First-principles data

At the PBE level, ordered Hf0.5Zr0.5N (P4/mmm, No. 123) shows a density of states within about 0.2 eV of the Fermi level of 0.309 states/eV per atom and a mean Fermi velocity of 10.07 10⁵ m/s.
At the r2SCAN level, NaAlGe (sodium aluminum germanide) (F-43m, No. 216) (remark: without LO-TO splitting) shows a highest zone-center phonon of 276 cm-1.
At the PBE level, Ga4SiO8 (C2/m, No. 12) shows a volume of 11 Å³/atom.
At the revPBE+D3(BJ) level, ordered SnSSe0.5Te0.5 (P3m1, No. 156) (+1.5% (0001) biaxial strain) shows a density of states within about 0.2 eV of the Fermi level of 0.235 states/eV per atom.